DFT results

r²SCAN run on Fe2Mn2Ni5Pd (Pmmm) finished: bulk modulus = 174 GPa
HSE06+D3(BJ) run on Al3GaI4S4 (Cm) finished: bulk modulus = 22 GPa
MACE-MPA-0 (machine-learned potential) run on TaRuO4 (I41md) finished: bulk modulus = 239 GPa
PET-OMAD-S (machine-learned potential) run on InNb5 (P4/mmm) finished: bulk modulus = 140 GPa
PET-OMat-S+D3(BJ) (machine-learned potential) run on Ag2CsRbS6 (C2) finished: bulk modulus = 19 GPa
PET-MAD-S 1.6 (machine-learned potential) run on Al2Ca4Cu3Zn3 (Pm) finished: bulk modulus = 56 GPa
PET-OMat-S (machine-learned potential) run on Mn3S4Sc (Pm-3m) (remark: not the ground state) finished: bulk modulus = 72 GPa
PET-OMat-S (machine-learned potential) run on Mo6NbTa5 (Immm) finished: bulk modulus = 220 GPa
HSE06 run on Br2Cl4Rb2Ti (I4/mmm) finished: bulk modulus = 11 GPa
r²SCAN run on Co5Cr2Mo (Cmmm) finished: bulk modulus = 282 GPa
rVV10 run on GeSSe (Pmm2) (remark: doubtful: it relaxed to a cell whose proportions differ from the given one's by over 8%) finished: bulk modulus = 29 GPa
PET-OMAD-S+D3(BJ) (machine-learned potential) run on SrCaAuN (Cmcm) finished: bulk modulus = 65 GPa